Calculated properties

[r2SCAN+rVV10] α-cristobalite SiO2(101) with OSi(CH3)3 and OH surface densities of 2.4 and 2.4 nm⁻², respectively, band of the O-H stretch of weakly hydrogen-bonded OH bonded to Si (one mode per cell) at the reacting site after the step O-H* + HfCl4 → O-HfCl3* + HCl, cell covering 1.6 square nanometres (remark: such values missed their lab check in r2SCAN+rVV10; one of several forms of this termination; the product may have lower forms): harm. freq. = 3804 cm^-1, harmonic frequency ω of the deuterated analog (D for H) = 2771 cm^-1